DFT results

[LDA] Au8Ge (#139): DOS near EF (about ±0.4 eV) = 0.337 states/eV per atom
[PBEsol] CoHfIrSc (110) surface (#216), slab thickness = 6.7 Å: surface energy = 1.94 J m⁻²
[LDA] B4Mo3V3 (#5), vanadium-site chromium (Cr_V) (6-fold site), substituted fraction x = 1/9 (remark: doubtful: it includes the strain energy of another functional's geometry): substitutional energy = 0.91 eV
[PBEsol+SOC] scheelite SrWO4 (I41/a), Lu substituting for Sr, 25% Lu (remark: doubtful: differences from other cells or methods may come from unequal k-meshes, smearings or other settings): largest atomic spin magnetic moment = 0.475 Bohr magnetons